Formula  System  Functional  Mixing energy relative to isostructural Hf₂SSe₂Te and Zr₂SSe₂Te sheets [meV/atom]
HfZr3S2Se4Te2  sheet  r2SCAN  -0.045